Computed values

With TASK on r²SCAN geometries, we obtain for InGaZnO4:Ti (R3m) at a doping concentration of 7.7×10²⁰ cm⁻³ (6.25% of Zn replaced) (host crystal with unmixed Ga and Zn layers at its undoped r2SCAN lattice constants, regularly spaced neutral dopants, without spin-orbit effects) (remark: not checked against measurements) a mean energy of the second-lowest Ti d level in the conduction band (above the valence band edge) of 4.16 eV, a bottom of the second-lowest Ti d level in the conduction band (above the valence band edge) of 4.12 eV, a top of the second-lowest Ti d level in the conduction band (above the valence band edge) of 4.26 eV, a filling of the second-lowest Ti d level in the conduction band of 2 % and a share on Ti of the second-lowest Ti d level in the conduction band of 76 %.
Calculations on Ti-doped SnO2 (P42/mnm, 3.12% of Sn sites substituted, 8.6×10²⁰ cm⁻³) (neutral dopants in a periodic supercell, undoped r2SCAN lattice parameters, without SOC) with HSE06 on r²SCAN geometries (remark: not checked against measurements) yield a mean energy of the second-lowest Ti d level in the conduction band (above the valence band edge) of 4.79 eV, a bottom of the second-lowest Ti d level in the conduction band (above the valence band edge) of 4.58 eV, a top of the second-lowest Ti d level in the conduction band (above the valence band edge) of 4.89 eV, a filling of the second-lowest Ti d level in the conduction band of 0.0 % and a share on Ti of the second-lowest Ti d level in the conduction band of 78 %.
With HSE06 on r²SCAN geometries, we obtain for SnO2 (P42/mnm) with a substitutional titanium concentration of 1.7×10²¹ cm⁻³ (6.25% of the tin positions) (neutral dopants in a periodic supercell, undoped r2SCAN lattice parameters, without SOC) (remark: not checked against measurements) a mean energy of the second-lowest Ti d level in the conduction band (above the valence band edge) of 4.76 eV, a bottom of the second-lowest Ti d level in the conduction band (above the valence band edge) of 4.63 eV, a top of the second-lowest Ti d level in the conduction band (above the valence band edge) of 4.83 eV, a filling of the second-lowest Ti d level in the conduction band of 0.0 % and a share on Ti of the second-lowest Ti d level in the conduction band of 84 %.